When a neutral S vacancy in CaLaCuSSe2 [Cmcm] (36-atom cell) is calculated with r²SCAN, the computed largest Eg near the Fermi energy is 0.574 eV and the computed occupied-unoccupied gap is 0.490 eV.
We ran MS-PBEl on the (010) surface plane of AsNSr2Zn [P21/m] (4.0-Å-thick slab) and found that its E_vac − E_CBM is 1.79 eV.
When lanthanum scandium oxide [R3c] is calculated with MACE-MPA-0 (machine-learned potential), the ΔHf is -3.67 eV per atom.
When the (100) surface plane of Cu2PS4 [I-42m] (13.3-Å-thick slab) is calculated with HSE06, the WF is 6.37 eV.